First-principles data

1. AlMe2Cl adsorbed on α-quartz SiO2(0001) with 9.7 F per nm², non-dissociative adsorption, θ = 0.70 nm⁻²: r²SCAN+rVV10 (remark: at best metastable, as a reacted form is lower in r2SCAN+rVV10) shortest Al-F bond length between adsorbate and surface 2.11 Å, largest Al-Cl bond length change, adsorbed minus free molecule 0.031 Å
2. AlMe2(OiPr) adsorbed on β-Si3N4(0001) with 6.0 F and 6.0 NH per nm², coverage 0.67 per nm², intact: r²SCAN+rVV10 (remark: at best metastable, as a reacted form is lower in r2SCAN+rVV10) shortest Al-F bond length between adsorbate and surface 1.98 Å, closest H···O hydrogen-bonding contact, surface N-H as donor 1.91 Å, largest Al-O bond length change, adsorbed minus free molecule 0.039 Å, largest Al-C bond length change, adsorbed minus free molecule 0.016 Å
3. AlCl3 adsorbed on fluorinated MgO(111), with 13.1 bridging F per nm², non-dissociative adsorption, θ = 1.09 nm⁻²: r²SCAN+rVV10 shortest Al-F bond length between adsorbate and surface 2.03 Å, largest Al-Cl bond length change, adsorbed minus free molecule 0.023 Å
4. AlCl3 adsorbed on fluorinated rutile GeO2(110), with 5.6 terminal F and 5.6 bridging F per nm², coverage 0.93 per nm², intact: r²SCAN+rVV10 (remark: the gap nearly closes, so it's sensitive to the cell and method; at best metastable, as a reacted form is lower in r2SCAN+rVV10) shortest Al-F bond length between adsorbate and surface 1.90 Å, largest Al-Cl bond length change, adsorbed minus free molecule 0.043 Å
5. AlCl3 adsorbed on fluorinated rutile SnO2(110), with 4.7 terminal F and 4.7 bridging F per nm², coverage 0.78 per nm², intact: r²SCAN+rVV10 (remark: the gap nearly closes, so it's sensitive to the cell and method; at best metastable, as a reacted form is lower in r2SCAN+rVV10) shortest Al-F bond length between adsorbate and surface 1.84 Å, largest Al-Cl bond length change, adsorbed minus free molecule 0.052 Å